crystal; space group; method; density [g/cm³]; cohesive energy [eV/atom]
Sr2HfTiN4; P4mm; r²SCAN; 6.11; 5.83